Calculated properties

- hydroxylated (101) face of α-cristobalite SiO2 with 4.9 OH nm⁻² present as single silanols, band of the Hf-O stretch of OH bonded to Hf (mixed with the bend of OH bonded to Hf; the higher in wavenumber of 2 such; one mode per cell) at the reacting site before the step Hf-O-H* + ZrCl4 → Hf-O-ZrCl3* + HCl (earlier: HfCl4 binds at O-H and loses Cl as HCl, then H2O replaces the grafted group's Cl with OH, releasing HCl (three times)), 1.6 nm² surface cell: r2SCAN+rVV10 (remark: not checked against measurements; less sure, as it couples to atoms that were held) IR intensity per cell with the field normal to the surface 0.7 km/mol